rhombohedral Mg4Rh2AuCu (space group R-3m), neutral antisite Rh on the Cu sublattice, supercell size: 32 atoms
functional: r2SCAN+SOC
density of states within about 0.4 eV of the Fermi energy: 0.311 states/eV per atom

HfTa5W6 (space group C2/m), neutral W vacancy (14-fold site), 24-atom cell
functional: DFT-r2SCAN
density of states within about 0.4 eV of the Fermi energy: 0.947 states/eV per atom

orthorhombic VBr2I (space group Cmcm)
functional: rVV10
density of states within about 0.4 eV of the Fermi energy: 0.618 states/eV per atom
spin polarization ratio near the Fermi energy: 92.26 %
max. atomic spin moment ms: 1.897 Bohr magnetons

triclinic Hf2Ta2C3 (space group P-1), neutral C interstitial, supercell size: 35 atoms
functional: DFT-PBEsol
remark: doubtful: it relaxed to a cell whose proportions differ from the given one's by over 8%
density of states within about 0.4 eV of the Fermi energy: 0.271 states/eV per atom

orthorhombic Nb2TiVO8 (space group Imm2)
functional: DFT-r2SCAN
density of states within about 0.4 eV of the Fermi energy: 0.337 states/eV per atom
spin polarization ratio near the Fermi energy: 70.00 %
max. atomic spin moment ms: 1.869 Bohr magnetons

312 MAX phase Hf3C2Sn
functional: r2SCAN+SOC
density of states within about 0.4 eV of the Fermi energy: 0.238 states/eV per atom

tetragonal TaNbCo3Al3 (space group P4mm)
functional: WC
density of states within about 0.4 eV of the Fermi energy: 0.827 states/eV per atom

tetragonal TiAuAl2 (space group P4/mmm), Zr-on-Ti substitution, 25% Zr doping
functional: rev-vdW-DF2
density of states within about 0.4 eV of the Fermi energy: 0.464 states/eV per atom